First-principles data

Crystal, Symmetry, System, Theory, Remark, Result
a-Si₃N₄ slab terminated by NH₂ (4.3 nm⁻²) and NH (4.3 nm⁻²), -, "reaction N-H* + Mo(NtBu)2(NMe2)2 → N-Mo(NtBu)(NHtBu)(NMe2)2* (Mo(NtBu)2(NMe2)2 = bis(tert-butylimido)bis(dimethylamido)molybdenum), 2.33 nm² supercell, gas pressure 10 Pa", transition-state theory on r2SCAN+rVV10, this method missed its lab check on sticking probabilities; a lower path may exist; its edge-sharing tetrahedra may be unusually reactive; one patch of a glass that a learned potential made; the slab has a lower form; with estimated vibrations, "log10 of the pre-exponential factor for the reaction from the adsorbed state in s⁻¹ at 250 °C 10.0; log k (base 10, k in s⁻¹) for the surface reaction from the adsorbed state at 250 °C -3.7"
BN, P63/mmc, "(10-10) surface, layered hexagonal structure, 17.3 Å slab, relaxed in the 1×1 cell, cut between atomic planes 1.44 Å apart, with B and N outermost on both sides, for the N atom 0.48 Å below the outermost atom", r2SCAN+rVV10, -, outward displacement from the ideal bulk position -0.05 Å; in-plane displacement from the bulk position 0.25 Å; q_Bader -2.28 e; shortest N-B interatomic distance 1.452 Å